Calculated properties

[RPBE at r2SCAN's lattice] alpha-quartz SiO2 in P3221, F on O's site next to F on O's site, charge 0, C1 symmetry (remark: the structure may be metastable in r2SCAN): shortest F–Si bond length at the defect = 1.591 Å, 2nd shortest F–Si bond length at the defect = 1.616 Å
[r²SCAN] Si, substitutional Al adjacent to a F interstitial, charge state 0, C1 symmetry: F-Si bond distance at the defect in the 64-site cell with one k-point = 1.686 Å, Al-F bond distance at the defect in the 64-site cell with one k-point = 1.782 Å, total magnetic moment (spin contribution) = 0 μB